| compound | space group | measured | method | result |
|---|---|---|---|---|
| hexagonal IrSr₃N₃ | P6₃/m | - | DFT-r2SCAN | density 6.08 g/cm³; cohesive energy 4.50 eV/atom; states at Fermi level 0.466 per eV per atom |
| tetragonal silver tetraiodomercurate | I4̄2m | Ag2HgI4 (I-4): density = 6.02 g/cm³ | DFT-r2SCAN | density 5.69 g/cm³; energy above competing phases -3 meV/atom; cohesive energy 1.94 eV/atom |
| tetragonal ThInTe | P4/nmm | - | r2SCAN+rVV10 | density 8.94 g/cm³; energy above competing phases 27 meV/atom; cohesive energy 4.80 eV/atom; states at Fermi level 0.49 per eV per atom |
| RbK4Bi2 | R-3m | - | r2SCAN+rVV10 | density 3.54 g/cm³; energy above competing phases 18 meV/atom; cohesive energy 1.87 eV/atom |
| tetragonal AuThPo | P4/nmm | - | DFT-r2SCAN | density 12.11 g/cm³; energy above competing phases 59 meV/atom; cohesive energy 4.71 eV/atom; states at Fermi level 0.79 per eV per atom |
| tetragonal HgAg₄Pt₄ | I4/mmm | - | DFT-r2SCAN | density 15.73 g/cm³; energy above competing phases 70 meV/atom; cohesive energy 3.87 eV/atom; states at Fermi level 0.42 per eV per atom |
| monoclinic Pd₅B₂ | C2/c | density = 10.684 g/cm³ (X-ray) | DFT-r2SCAN | density 10.58 g/cm³; energy above competing phases 8 meV/atom; cohesive energy 4.96 eV/atom; states at Fermi level 0.31 per eV per atom |
| rhombohedral Co₃BiLi₂O₈ | R3̄m | - | r2SCAN+U | density 6.18 g/cm³; energy above competing phases 22 meV/atom |